Simulation summary

Within DFT-HSE06, FrReF8 (P4/nmm, no. 129) is found to have a theoretical VBM–CBM gap of 3.69 eV.

CaAg2Ga3 (C2/m) was studied in DFT-r2SCAN, where its 400–700 nm absorption cross section per volume of a sphere in water in the small-particle limit equals 13 μm²/μm³ and its 700–1350 nm absorption cross section per volume of a sphere in water in the small-particle limit equals 3.6 μm²/μm³.

LaPd6Au6 (Immm, no. 71) was studied in DFT-r2SCAN, where its density of states at the Fermi energy including spin-orbit interaction equals 0.46 per eV per atom.

Within DFT-r2SCAN, ordered Y4Sn0.5Ge2.5 (I-4, no. 82) is found to have a V/N of 25.4 Å³ per atom.

CaSc2Se4 (Cmcm, no. 63) was studied in DFT-r2SCAN, where its m_h* along c equals 0.32 mₑ, its hole effective mass along the b axis equals 0.93 mₑ and its effective mass of holes in the a direction equals 1.8 mₑ.

Within DFT-r2SCAN, Ni4RhGa5 (P4/mmm) is found to have a spectral reflectance R(λ) at 450 nm of 43 %, a spectral reflectance R(λ) at 550 nm of 43 %, a spectral reflectance R(λ) at 633 nm of 43 % and a spectral reflectance R(λ) at 650 nm of 43 %.

ThCu5In (Pnma, no. 62) was studied in DFT-r2SCAN, where its Th 6d PDOS at E_F (states/eV/Th atom) equals 0.63, its Th 5f PDOS at E_F (states/eV/Th atom) equals 0.25, its Cu 3d PDOS at E_F (states/eV/Cu atom) equals 0.090, its In 5s PDOS at E_F (states/eV/In atom) equals 0.025 and its In 5p PDOS at E_F (states/eV/In atom) equals 0.54.

Within DFT-r2SCAN, LaPdPt2Ga2 (P-3m1, no. 164) is found to have a 400–700 nm absorption cross section per volume of a sphere in water in the small-particle limit of 22 μm²/μm³ and a 700–1350 nm absorption cross section per volume of a sphere in water in the small-particle limit of 4.5 μm²/μm³.

ordered Ba0.5Ca0.5Pd (Amm2, no. 38) was studied in DFT-r2SCAN, where its intraband plasma frequency equals 1.61 eV, its root mean square (RMS) electron velocity on the Fermi surface equals 3.94 ×10⁵ m/s, its bulk resistivity × electron mean free path equals 82.8 ×10⁻¹⁶ Ω m², its lowest plasma frequency ω_p equals 1.17 eV, its plasma frequency along the direction where it is highest equals 2.17 eV and its product of resistivity and electron mean free path along the most favourable axis equals 47.5 ×10⁻¹⁶ Ω m².

Within DFT-r2SCAN, orthorhombic NaTaO3 (Pnma, no. 62) is found to have a bandgap pressure coefficient α_P of 39.0 meV/GPa, a theoretical dE_g/d ln V of -5.22 eV, a theoretical change in the smallest direct energy gap per unit volumetric strain of -5.36 eV and a bulk modulus of 134 GPa.

Within r²SCAN+rVV10, Rb6AlP3 (P2_1/m, no. 11) is found to have a V/N of 31.8 Å³ per atom.

(CNS3Br)(AsF6) (P-1, no. 2) was studied in r²SCAN+rVV10, where its main component V_zz of the EFG tensor at N equals -6.57 ×10²¹ V/m², its EFG asymmetry parameter η at the N site equals 0.69, its N NQCC (absolute value) equals 3.25 MHz, its highest nuclear quadrupole resonance frequency of nitrogen equals 3.00 MHz, its main component V_zz of the EFG tensor at Br equals 87.3 ×10²¹ V/m² and its EFG asymmetry parameter η at the Br site equals 0.14.

Within DFT-r2SCAN, BaNi2P2 (I4/mmm, no. 139) (remark: metallic, and in good metals electrons carry most of the heat) is found to have a Wiedemann–Franz estimate of κ_e at T = 300 K of 22 W/(m K), a B/G ratio of 1.99, a P-wave velocity V_P of 4.85 km s⁻¹, a transverse sound velocity of 2.66 km s⁻¹, an average sound velocity of 2.97 km s⁻¹, a θ_D of 335 K and a κ_min of 0.81 W/(m K).

Cu2ZnSnSe2S2 (Fmm2, no. 42) was studied in DFT-r2SCAN, where its electron mass parallel to the a-axis equals 0.080 mₑ, its conduction-band effective mass along b equals 0.088 mₑ and its electron effective mass along c equals 0.10 mₑ.

Sr2Pd6Ge (C2/m, no. 12) was studied in DFT-r2SCAN, where its intraband plasma frequency equals 3.42 eV, its root mean square (RMS) electron velocity on the Fermi surface equals 5.80 ×10⁵ m/s, its bulk resistivity × electron mean free path equals 25.2 ×10⁻¹⁶ Ω m², its lowest plasma frequency ω_p equals 3.12 eV, its plasma frequency along the direction where it is highest equals 3.92 eV and its product of resistivity and electron mean free path along the most favourable axis equals 19.4 ×10⁻¹⁶ Ω m².

Within r²SCAN+rVV10, La3SbTe2 (P-3m1) is found to have a V/N of 34.1 Å³ per atom.

Tl2Pb(SeO4)2 (R-3m, no. 166) was studied in r²SCAN+rVV10, where its B_0 equals 47 GPa.

SrPt4Ag (F-43m, no. 216) was studied in DFT-r2SCAN (remark: metallic, and in good metals electrons carry most of the heat), where its Wiedemann–Franz estimate of κ_e at T = 300 K equals 29 W/(m K), its B/G ratio equals 2.59, its P-wave velocity V_P equals 3.98 km s⁻¹, its transverse sound velocity equals 2.01 km s⁻¹, its average sound velocity equals 2.25 km s⁻¹, its θ_D equals 254 K and its κ_min equals 0.64 W/(m K).

Within DFT-r2SCAN, CaAu2GaAl (P4/nmm) is found to have a Ca 3d PDOS at E_F (states/eV/Ca atom) of 0.41, an Au 5d PDOS at E_F (states/eV/Au atom) of 0.091, a Ga 4s PDOS at E_F (states/eV/Ga atom) of 0.047, a Ga 4p PDOS at E_F (states/eV/Ga atom) of 0.43 and an Al 3p PDOS at E_F (states/eV/Al atom) of 0.54.

Pd5AuIn3 (P6_3/mcm, no. 193) was studied in DFT-r2SCAN, where its maximum ρλ over the transport axes equals 14.6 ×10⁻¹⁶ Ω m².

LiMn2O4 (C2/m, no. 12) was studied in r²SCAN+U, where its main component V_zz of the EFG tensor at Li equals 0.06 ×10²¹ V/m², its EFG asymmetry parameter η at the Li site equals 0.42, its Li NQCC (absolute value) equals 0.058 MHz and its highest nuclear quadrupole resonance frequency of lithium equals 0.030 MHz.

CuSbF7 (Imma, no. 74) was studied in DFT-r2SCAN, where its n-type DOS effective mass equals 9.0 mₑ, its conduction-band effective DOS at 300 K equals 6.8e+20 per cm³, its energy distance to the next-lowest conduction band with the same spin orientation equals 2.19 eV, its effective hole mass for density of states calculations equals 17 mₑ, its effective valence band density of states (300 K) equals 1.7e+21 per cm³ and its E(VB) − E(VB−1) in the spin channel of the valence-band maximum equals 0.63 eV.

Within DFT-r2SCAN, Ba8AuZn2 (C2/m, no. 12) is found to have a magnetization of 0.012 T and a spin polarization of the density of states at the Fermi level of -3 %.

NaBa2TcN4 (Pmmn, no. 59) was studied in r²SCAN + spin-orbit coupling, where its valence-band spin-splitting energy equals 0.00 meV, its spin-splitting coefficient α_VB equals 0.00 eV Å, its magnitude of the conduction-band spin splitting equals 0.00 meV and its spin-splitting parameter α of the conduction band equals 0.00 eV Å.

NaNd3GeS7 (P6_3, no. 173) was studied in DFT-r2SCAN, where its average QTAIM atomic volume of Na equals 7.7 Å³, its average QTAIM atomic volume of Nd equals 19.0 Å³, its average QTAIM atomic volume of Ge equals 11.9 Å³ and its average QTAIM atomic volume of S equals 27.3 Å³.

Gd7RuI12 (R-3, no. 148) was studied in r²SCAN+rVV10, where its average QTAIM atomic volume of Gd equals 19.7 Å³, its average QTAIM atomic volume of Ru equals 35.0 Å³ and its average QTAIM atomic volume of I equals 46.9 Å³.

Mg2Pd4SnBi (R-3m, no. 166) was studied in DFT-r2SCAN, where its elastic constant C11 equals 169 GPa, its elastic constant C12 equals 89.5 GPa, its elastic constant C13 equals 80.5 GPa, its elastic constant C33 equals 145 GPa, its elastic constant C44 equals 27.0 GPa and its elastic constant C14 equals -17.9 GPa.

K3Ca2VF9 (P-3m1, no. 164) was studied in r²SCAN+U, where its E_VBM − E_VBM(opposite spin) equals 5.28 eV and its absolute difference between majority- and minority-spin CBM energies equals 0.10 eV.

Sc3Ni8In (R3m, no. 160) was studied in DFT-r2SCAN, where its unscreened Drude plasma energy equals 2.92 eV, its unscreened plasma energy (minimum over polarisation directions) equals 2.66 eV, its lowest plasmon excitation energy equals 11.80 eV, its localised surface plasmon Q factor (−ε_1/ε_2) for 633 nm light equals 0.44, its solar-weighted absorptance of an optically thick sample equals 37 % and its luminous transmittance of a 10 nm thick film equals 25 %.

Within DFT-r2SCAN, MgFeRhPt (F-43m, no. 216) is found to have a V/N of 14.3 Å³ per atom.

NaLa2PtO6 (P21/c) was studied in DFT-r2SCAN, where its O 2p electron count per atom (filled states) equals 4.8 and its occupied O 2p band center relative to the Fermi level equals -2.55 eV.

Within DFT-r2SCAN, Tl2SeS4 (C2/m, no. 12) is found to have a r2SCAN E_g w/o SOC of 0.66 eV.